DFT results

MoSi2-type Hf2Cu (I4/mmm), (001) biaxial strain, ε = -0.8% by DFT (PBEsol) → calculated band-gap energy 0.00 eV
SnGeC14 (P-4m2) by GFN1-xTB (tight binding) → lowest zone-center optical phonon frequency (negative if imaginary) 189.4 1/cm
W3MoSe8 (P-6m2), -3% biaxial strain in the (0001) plane by MACE-MPA-0+D3(BJ) (machine-learned potential) → V/N 19.6 Å^3/atom
YSc3GaN5 (I4mm) by MACE-MPA-0 (machine-learned potential) → V/N 12.0 Å^3/atom